Computed values

AgNCO [No. 11], neutral vacancy on the C sublattice, 32-atom cell | DD-r²SCANH | calculated energy gap between occupied and unoccupied states 2.931 eV | total spin magnetic moment of the cell 2 μ_B | largest local spin magnetic moment μ_spin 0.518 μ_B
Al3Ga4N5P2 [No. 8], neutral vacancy on the Al sublattice (site 1 of 3), 28-atom cell | r2SCAN | calculated energy gap between occupied and unoccupied states 0.000 eV
FeCaOSe [No. 4] | AM05 | calculated energy gap between occupied and unoccupied states 0.192 eV
PdBaTe [No. 194], neutral vacancy on the Ba sublattice, 24-atom cell | SOGGA | calculated energy gap between occupied and unoccupied states 0.000 eV
Cd7ZnTe8 [P3m1], As substituting for Te (site 3 of 8), 1 in 24 | GAM | calculated energy gap between occupied and unoccupied states 0.000 eV
BiSn2LiSe4 [No. 10], neutral Bi on the Li site, 32-atom cell | r2SCAN | calculated energy gap between occupied and unoccupied states 0.000 eV
Mo3Zn2O8 [No. 186], Si substituting for O (next to 2 Mo and 1 Zn), 1 in 16 | r²SCAN+D3(BJ) | calculated energy gap between occupied and unoccupied states 0.000 eV
anti-ReO3 cuprous nitride, Co substituting for Cu, 1 in 24 | r2SCAN | calculated energy gap between occupied and unoccupied states 0.116 eV